Calculated properties

Formula & Space group & Case & Method & Remark & Result \\
\hline
amorphous InZnO_x (In/Zn = 2/1) & - & O atom (bonded to 3 In and 1 Zn; 3.72 Å from the defect) at an O vacancy with one H 2.8 Å away (charge -1; as H on metal; the missing O was bonded to 3 In; the metals nearest to the vacant site are In at 1.4 Å, Zn at 2.0 Å, Zn at 2.4 Å, In at 2.5 Å and Zn at 3.2 Å) & r²SCAN & not checked against measurements; a learned potential made the glass; the structure isn't a minimum in HSE06; it may ionize in a larger cell; metals trap two of the electrons, and in HSE06 such forms are almost never as stable as charge +1; without the cell's charged background, about 0.2 eV higher per unit of positive charge; with the core hole its sign may differ & initial-state contribution to the O 1s binding energy shift from the average over O atoms in the defect-free film -0.27 eV; initial-state O 1s core-level binding energy shift relative to the same atom in the defect-free structure 0.11 eV \\
CH$_3$C(O)OOH + SiH$_2$F(SiH$_3$) reaction yielding CH$_3$COOH + SiHF(OH)(SiH$_3$) in water & - & 1 M undissociated species in pure water, implicit solvent only & ωB97M-V/C-PCM//B3LYP-D4 & checked against only a few measurements & Gibbs free energy change for the reaction at 25 °C -437.4 kJ mol⁻¹ \\
single copper adatom at an A-type step, with its square microfacet, on Zr(0001) & - & - & GGA-PBEsol & the same calculation in r2SCAN+rVV10 missed its lab check on metal adatoms & E$_{ads}$ at the step foot (vs. free atom, negative = bound) -4.357 eV \\
reaction Rh(cod)(Cp)* → Rh(cyclo[CH2CH2CHCHCH2CHCHCH])(Cp)* + H* on Rh(211) precovered with 1.1 (Cp) per nm² & - & 1.78 nm² cell, cod: 1,5-cyclooctadiene & optB88-vdW//rev-vdW-DF2 & the same calculation in rev-vdW-DF2 missed its lab check on clean surfaces' barriers & transition-state energy referenced to the vapor-phase reactant -1.78 eV; transition-state energy relative to that on the clean surface, both referenced to the gas phase 0.78 eV \\
diamond cubic Si & Fd-3m & interstitial Ru, net spin 1 μB at charge +1 and 2 μB at charge 0 & r2SCAN + one-dimensional multiphonon theory with HSE06 coupling & one charge would lose its carrier to a band; other routes probably dominate; such values missed their lab check badly, and real capture can be far faster & σ$_p$ (direct multiphonon, 300 K, q = 0) 2.5e-19 cm² \\
clean Mo(110) surface & - & gain peak (mostly the symmetric C-H stretch of CH3 bonded to Ga) in the infrared difference spectrum (after less before, reacting groups only, field normal to the surface, 20 cm-1 line width) of the step GaMe3 → GaMe2* + Me*, cell area 1.1 nm² & r2SCAN+rVV10 & such values missed their lab check in r2SCAN+rVV10; the product may have lower forms & harm. freq. 3012 cm⁻¹ \\
amorphous InGaO_x (In/Ga = 1/1) & - & In atom (bonded to 6 O; 3.68 Å from the defect) at an O vacancy holding one H (charge +1; as H on metal; the missing O was bonded to 1 In and 2 Ga; nearest metals Ga at 1.6 Å, In at 2.1 Å, Ga at 2.1 Å, In at 3.5 Å and Ga at 3.7 Å) & LAK on r2SCAN geometries & such values missed their lab check, which had only other elements; a learned potential made the glass & C_Q(¹¹⁵In) -201 MHz \\
Ga-site-doped GaP (F-43m) with 7.7×10²⁰ Sn atoms per cm³ (3.12% of that sublattice) & - & periodic neutral impurities, r2SCAN lattice of the undoped host, spin-orbit coupling neglected & LAK on r2SCAN geometries & not checked against measurements & doping-induced valence band edge shift (aligned at the host cores) -0.040 eV; unfolded spectral weight of the valence band maximum 100 %; Sn share of the VB edge 0.8 %; change in CBM energy due to doping, with the host atom cores as reference -0.078 eV; spectral weight retained by the conduction band edge 95 %; fraction of the conduction band edge state on tin 7.5 % \\
bare GaN(10-10) & - & reaction WF6 → WF5* + F* (dissociative adsorption), 0.99 nm² cell & HSE06-D3(BJ)//r2SCAN+rVV10 & not checked against measurements & ΔE$_{ads}$ before reaction (negative if bound) -2.56 eV; reaction energy ΔE, separated reactants → product -2.48 eV \\
amorphous In-Ga-Zn oxide (In:Ga:Zn = 5:1:6) & - & In atom (with a share of the trapped electrons; neighbours O at 2.10, 2.14 and 2.30 Å; nearest metal Zn at 2.93 Å; 1.77 Å from the defect) at an O vacancy (charge 0; the missing O was bonded to 1 In and 3 Zn; nearest metals In at 1.8 Å, Zn at 1.9 Å, Zn at 2.1 Å, Zn at 2.7 Å and Zn at 3.7 Å) & r²SCAN & a learned potential made the glass & Δn$_s$ in the atomic sphere relative to the same atom without the defect 0.15 \\
gaseous Hf(OMe)3(SMe) & - & name: (methanethiolato)trimethoxohafnium & binary-encounter-Bethe (BEB) theory on G0W0 levels//ωB97X-D3(BJ) & not checked against measurements & electron-impact total ionization cross section (TICS) at 70 eV 26.6 Å²; electron-impact total ionization cross section (TICS) at 100 eV 26.0 Å²; electron-impact total ionization cross section (TICS) at 200 eV 20.8 Å²; electron-impact total ionization cross section (TICS) at 500 eV 12.3 Å²; electron-impact total ionization cross section (TICS) at 1000 eV 7.46 Å² \\
β-phase Si$_3$N$_4$(0001) at coverages of 6.0 NH$_2$ nm⁻² and 6.0 NH nm⁻² & - & reaction N-SiH2(NMe2)* + NH3 → N-SiH2(NH2)* + HNMe2 (co-reactant's ligand exchange; following N-H* + SiH2(NMe2)2 → N-SiH2(NMe2)* + HNMe2; the grafted Si is bonded to one NH of the surface), 1.50 nm² supercell & r2SCAN+rVV10 & charges from the smooth valence density & Bader charge Q$_B$ (reacting Si, TS) 2.86 e; Bader charge Q$_B$ (reacting H, TS) 0.51 e \\
bare Ta(110) & - & surface Ta atom (bonded to 2 H and 10 Ta, and to C and Si of the adsorbate; 0.2 Å above the adsorbate-free surface's top heavy atom) beside reacted SiHMe3 (split into C3H9Si (on Ta) and H (on Ta)), coverage 0.81 per nm² & r2SCAN+rVV10 & other products may be lower & min. Ta-H bond distance 2.03 Å; length of the longest tantalum–hydrogen bond 2.17 Å; shortest Ta–Ta bond length 2.82 Å; maximum bond distance r$_{max}$(Ta–Ta) 3.39 Å; distance from surface Ta to the bonded C atom of the adsorbate 2.63 Å; distance from surface Ta to the bonded Si atom of the adsorbate 2.78 Å \\
reaction SiH$_3$N(CH$_3$)$_2$* → SiH$_2$N(CH$_3$)$_2$* + H* on Si-terminated CoSi$_2$(111) precovered with 4.0 (Cp) per nm² & - & surface cell area 1.49 nm² & RPBE//rev-vdW-DF2 & the layer has a lower arrangement that the search missed; the saddle has no imaginary mode on a rigid slab; the layer rearranges into a higher form than its reference, and a lower one may exist & transition-state energy referenced to the vapor-phase reactant 2.25 eV \\
boron nitride (BN) & P6$_3$mc, No. 186 & wurtzite, (10-10)[-12-10] shear, all other stress components relaxed & RPBE & - & Cauchy shear stress at 21% shear strain 65.3 GPa; Cauchy shear stress at 22.8% shear strain 66.6 GPa; Cauchy shear stress at 23.6% shear strain 65.9 GPa \\
amorphous GaZnO_x (Ga/Zn = 1/2) & - & O atom (neighbours Zn at 1.90 Å (which has 4 O), Zn at 1.90 Å (4 O), Zn at 1.91 Å (4 O)), quenched sample no. 3, free of defects, convolved with a 1 eV broadening function, energies calibrated on the observed peak of ZnO & r2SCAN with half a core hole & not checked against measurements; a learned potential made the glass & O K-edge XAS peak cross-section (1st of 3 peaks) 1.09 Mb; O K-edge XANES peak height (absolute cross section, 2nd of 3 peaks) 0.77 Mb; σ$_{abs}$ at the 3rd of 3 O K-edge peaks 0.63 Mb \\
TaF$_5$* dissociation into TaF$_4$* and F* on Si-terminated TaSi$_2$(10-12) with 7.9 preadsorbed Cl atoms per nm² & - & surface cell area 1.53 nm² & optB88-vdW//rev-vdW-DF2 & the same calculation in rev-vdW-DF2 missed its lab check on clean surfaces' barriers; the surface itself rearranges; counts from the reactant's rearranged layer; the top may be too high, as its layer is in a higher form than the reactant's; may include a further rebuilding of the surface & transition-state energy referenced to the vapor-phase reactant 1.15 eV \\
an O vacancy near the interface of amorphous SiO2 on amorphous InGaZnO4 (model 2) & - & 0.5 Å into the amorphous InGaZnO4 from interface 2, total charge 0, reaction: the O vacancy + H2 → 2 H on its cations & HISS + transition-state theory with a kT/h prefactor & one path at one site in one model; not checked against measurements & log10(k$_{forward}$ [s⁻¹]), ZPE included, at 125 °C -2.6; log10(k$_{forward}$ [s⁻¹]), ZPE included, at 400 °C 4.0; common logarithm of the zero-point-corrected back-reaction rate in s⁻¹ at 125 °C -14.6; common logarithm of the zero-point-corrected back-reaction rate in s⁻¹ at 400 °C -3.1 \\
HCN adsorbed on Al-terminated Ni2Al3(10-11) & - & - & detailed balance with unit sticking on r2SCAN+rVV10//rev-vdW-DF2 & the same calculation in rev-vdW-DF2 missed its lab check on binding energies & lg(k$_{des}$/s⁻¹) at T = 200 °C -10.7; lg(k$_{des}$/s⁻¹) at T = 300 °C -5.8; lg(k$_{des}$/s⁻¹) at T = 400 °C -2.4 \\
clean Ru(0001) surface & - & Cl atom (bonded to 3 Ru of the surface) of the adsorbed product of the step SiCl4 → SiCl3* + Cl*, adsorption density 0.99 nm⁻² & RPBE ΔSCF on r2SCAN+rVV10 geometries & not checked against measurements; the product may have lower forms & Cl 2p3/2 BE shift (after adding the work function of the surface without adsorbates, reference: Cl attached to Si in SiCl$_4$ vapor) -2.81 eV \\
gaseous GeHMe3 & - & name: trimethylgermane & binary-encounter-Bethe (BEB) theory on G0W0 levels//ωB97X-D3(BJ) & not checked against measurements & electron-impact total ionization cross section (TICS) at 100 eV 13.2 Å²; electron-impact total ionization cross section (TICS) at 200 eV 10.1 Å²; electron-impact total ionization cross section (TICS) at 500 eV 5.74 Å²; electron-impact total ionization cross section (TICS) at 1000 eV 3.44 Å² \\
Ni at the Cu(111)/α-quartz SiO$_2$(0001) coincidence interface with O-terminated SiO$_2$ & - & interfacial solute density of one atom per 0.66 nm², 4:1 surface cells in coincidence at 0°, SiO$_2$ side strained by 2.8% and 2.8% & r²SCAN & not checked against measurements; an idealized interface, with no sites tried inside the SiO2 & E$_{seg}$ at the most favorable segregation site, relative to a substitutional site in bulk Cu (negative if bound) -0.03 eV \\
(2×1)-reconstructed Si$_{0.5}$Ge$_{0.5}$(100) surface with each dimer atom terminated by one fluorine atom & - & etch step (*GeF)(*Si)2SiF + HF(g) → (*Si)2SiF2 + *GeHF (HF breaking the Si-Ge dimer bond), reactant geometry at Si: r(Si–F) = 1.60, r(Si–Si) = 2.35 and 2.36, r(Si–Ge) = 2.47 Å, scissile bond 2.47 Å, A$_{cell}$ = 1.22 nm² & HSE06-D3(BJ)//r2SCAN+rVV10 with a ωB97M-V cluster correction & r2SCAN+rVV10 missed its lab check on barriers; one random arrangement of the alloy & activation barrier relative to the adsorbed reactants 1.45 eV \\
zirconium diboride (ZrB$_2$) & P6/mmm, No. 191 & interstitial F atom, HF and H$_2$ partial pressures of 1 bar each, compound formation neglected & PBEsol on rescaled r2SCAN geometries & not checked against measurements & common logarithm of the equilibrium F-to-host atom ratio in solid solution at 100 °C -81.7; common logarithm of the equilibrium F-to-host atom ratio in solid solution at 400 °C -47.6; common logarithm of the equilibrium F-to-host atom ratio in solid solution at 800 °C -31.7 \\